{"formula": "Sr4TaSbN2O6", "sg": "Amm2", "xc": "HSE06", "V/N [Å³ per atom]": 15}
{"formula": "HfTiSn2S8", "sg": "P3m1", "xc": "r2SCAN+D3(BJ)", "V/N [Å³ per atom]": 22}